Simulation summary

Q: What does r²SCAN give for Ag2Au6Mn (C2/m)?
A: The 11 component of the elastic stiffness tensor in Voigt notation is 175 GPa, the 12 component of the elastic stiffness tensor in Voigt notation is 122 GPa, the 13 component of the elastic stiffness tensor in Voigt notation is 110 GPa, the 22 component of the elastic stiffness tensor in Voigt notation is 159 GPa, the 23 component of the elastic stiffness tensor in Voigt notation is 127 GPa and the 33 component of the elastic stiffness tensor in Voigt notation is 168 GPa.

Task: estimate the r²SCAN result for TiZn4 (Imma).
Answer: 44 component of the elastic stiffness tensor in Voigt notation 29.1 GPa, 55 component of the elastic stiffness tensor in Voigt notation 67.8 GPa and 66 component of the elastic stiffness tensor in Voigt notation 41.7 GPa

Task: estimate the r²SCAN result for As3GeRh4 (Pm).
Answer: 46 component of the elastic stiffness tensor in Voigt notation 0.6 GPa

Task: estimate the r2SCAN+rVV10 result for SSe2Zr (P21/m).
Answer: 46 component of the elastic stiffness tensor in Voigt notation 0.5 GPa

Task: estimate the r²SCAN result for MoPt2-type Ni2V.
Answer: 11 component of the elastic stiffness tensor in Voigt notation 368 GPa, 12 component of the elastic stiffness tensor in Voigt notation 218 GPa, 13 component of the elastic stiffness tensor in Voigt notation 98.5 GPa, 22 component of the elastic stiffness tensor in Voigt notation 310 GPa, 23 component of the elastic stiffness tensor in Voigt notation 199 GPa and 33 component of the elastic stiffness tensor in Voigt notation 414 GPa

Task: estimate the r²SCAN result for OSb2Sc4 (I4/mmm).
Answer: 11 component of the elastic stiffness tensor in Voigt notation 190 GPa, 12 component of the elastic stiffness tensor in Voigt notation 63.1 GPa, 13 component of the elastic stiffness tensor in Voigt notation 65.7 GPa, 33 component of the elastic stiffness tensor in Voigt notation 93.6 GPa, 44 component of the elastic stiffness tensor in Voigt notation 33.8 GPa and 66 component of the elastic stiffness tensor in Voigt notation 72.8 GPa

Task: estimate the r²SCAN result for AuCoSe4 (P2/m).
Answer: 46 component of the elastic stiffness tensor in Voigt notation -11.4 GPa

Q: What does r²SCAN give for Ag6In2Sr (P4/mmm)?
A: The 11 component of the elastic stiffness tensor in Voigt notation is 92.6 GPa, the 12 component of the elastic stiffness tensor in Voigt notation is 30.1 GPa, the 13 component of the elastic stiffness tensor in Voigt notation is 64.5 GPa, the 33 component of the elastic stiffness tensor in Voigt notation is 85.4 GPa, the 44 component of the elastic stiffness tensor in Voigt notation is 32.7 GPa and the 66 component of the elastic stiffness tensor in Voigt notation is 8.4 GPa.

Task: estimate the r²SCAN result for LaPd5Y4 (P4/mmm).
Answer: 11 component of the elastic stiffness tensor in Voigt notation 137 GPa, 12 component of the elastic stiffness tensor in Voigt notation 67.4 GPa, 13 component of the elastic stiffness tensor in Voigt notation 68.5 GPa, 33 component of the elastic stiffness tensor in Voigt notation 146 GPa, 44 component of the elastic stiffness tensor in Voigt notation 22.2 GPa and 66 component of the elastic stiffness tensor in Voigt notation 29.1 GPa

Task: estimate the r²SCAN result for yavapaiite-type BaO8P2Zr.
Answer: 44 component of the elastic stiffness tensor in Voigt notation 44.9 GPa, 55 component of the elastic stiffness tensor in Voigt notation 30.3 GPa, 66 component of the elastic stiffness tensor in Voigt notation 40.6 GPa, 15 component of the elastic stiffness tensor in Voigt notation -13.2 GPa, 25 component of the elastic stiffness tensor in Voigt notation -17.4 GPa and 35 component of the elastic stiffness tensor in Voigt notation -5.8 GPa

Q: What does r²SCAN give for Au4Tm (I4/m)?
A: The 16 component of the elastic stiffness tensor in Voigt notation is -5.9 GPa.

Task: estimate the r²SCAN result for Al3CaNi (Pnma).
Answer: 44 component of the elastic stiffness tensor in Voigt notation 71.1 GPa, 55 component of the elastic stiffness tensor in Voigt notation 35.4 GPa and 66 component of the elastic stiffness tensor in Voigt notation 64.6 GPa

Task: estimate the r2SCAN+rVV10 result for As4Ba3Sn2 (P21/c).
Answer: 11 component of the elastic stiffness tensor in Voigt notation 68.5 GPa, 12 component of the elastic stiffness tensor in Voigt notation 20.6 GPa, 13 component of the elastic stiffness tensor in Voigt notation 28.9 GPa, 22 component of the elastic stiffness tensor in Voigt notation 70.8 GPa, 23 component of the elastic stiffness tensor in Voigt notation 30.7 GPa and 33 component of the elastic stiffness tensor in Voigt notation 59.7 GPa

Q: What does r²SCAN give for Cr2Se4Ti (Cm)?
A: The 11 component of the elastic stiffness tensor in Voigt notation is 108 GPa, the 12 component of the elastic stiffness tensor in Voigt notation is 37.5 GPa, the 13 component of the elastic stiffness tensor in Voigt notation is 46.5 GPa, the 22 component of the elastic stiffness tensor in Voigt notation is 128 GPa, the 23 component of the elastic stiffness tensor in Voigt notation is 43.6 GPa and the 33 component of the elastic stiffness tensor in Voigt notation is 114 GPa.

Task: estimate the r2SCAN+rVV10 result for belloite (ClCuHO).
Answer: 44 component of the elastic stiffness tensor in Voigt notation 31.3 GPa, 55 component of the elastic stiffness tensor in Voigt notation 29.0 GPa, 66 component of the elastic stiffness tensor in Voigt notation 18.3 GPa, 15 component of the elastic stiffness tensor in Voigt notation -1.5 GPa, 25 component of the elastic stiffness tensor in Voigt notation -7.5 GPa and 35 component of the elastic stiffness tensor in Voigt notation -10.2 GPa

Task: estimate the r²SCAN result for Cu2GdLaO2S2 (P4mm).
Answer: 11 component of the elastic stiffness tensor in Voigt notation 190 GPa, 12 component of the elastic stiffness tensor in Voigt notation 51.1 GPa, 13 component of the elastic stiffness tensor in Voigt notation 63.0 GPa, 33 component of the elastic stiffness tensor in Voigt notation 122 GPa, 44 component of the elastic stiffness tensor in Voigt notation 29.7 GPa and 66 component of the elastic stiffness tensor in Voigt notation 47.5 GPa